First-principles data

r²SCAN+SOC gives the (0 1 0) CaBa2F6 surface (space group Immm) (5.9 Å film) (remark: doubtful: it includes the strain energy of another functional's geometry) a γ_surf of 0.68 J/m^2.